Simulation summary

crystal & symmetry & system & functional & remark & result \\
\hline
orthorhombic TiSiO$_{4}$ & Cmc2$_{1}$ & - & a fit to the RPA's screening (on r2SCAN's bands) & - & screening wave vector 1.41 Å⁻¹ \\
Cs2SnI6 & Fm-3m & - & HSE06 & - & computed direct gap E$_{g}$^dir 0.95 eV \\
PdGe2O6 & Pbcn & - & HSE06 & - & atomic volume 9.5 Å³/atom \\
2H-LiNbSe$_{2}$ & - & - & r²SCAN & - & net spin moment 0.00 μ_B/atom \\
monoclinic NaPtSeS & C2/m & - & r2SCAN+rVV10 & - & net spin moment 0.00 μ_B/atom \\
CaSnN2 & R-3m & wavelength: 355, thickness: 2000, diameter: 50, bias: 3, gap: HSE06, bands: semilocal & a photodiode's simulation (drift-diffusion, with HSE06's gap and AMSET on r2SCAN's bands) & - & photodetector bandwidth 13.64 GHz; QE (λ = 355 nm) 100 %; efficiency-bandwidth product 13.64 GHz; photocurrent density at saturation 1775.1 A/cm² \\
tetragonal ZnGaAlGeAs$_{4}$ & I$\bar{4}$ & - & r²SCAN & - & mass density 4.89 g/cm^3; E$_{compound}$ − E$_{competing}$ phases 13 meV/atom; cohesive energy E$_{c}$ 3.28 eV per atom \\
monoclinic PbCoSiO$_{4}$ & P2$_{1}$ & - & Boltzmann equation in r2SCAN+U & - & relative coherence contribution to the lattice thermal conductivity at room temperature (r2SCAN+U) 31 %; r2SCAN+U average phonon linewidth-to-frequency ratio at room temperature 3.8 % \\
monoclinic Ga$_{4}$SiO$_{8}$ & C2/m & - & r²SCAN & - & bulk elastic modulus 186 GPa \\
monoclinic ZnMoF$_{5}$ & C2/c & - & r2SCAN+U & the magnetic order is undecided & max. atomic moment 1.73 Bohr magnetons; saturation magnetization 0.00 T; energy gain of the FM state over the most stable alternative spin configuration 0.0 meV per magnetic atom \\
BaCuO2(O2) & P-1 & - & r2SCAN+U & - & net spin moment 0.00 μ_B/atom \\
WO3 & Fd-3m & (111) surface & r²SCAN & may be polar & specific surface energy 2.04 J/m2 \\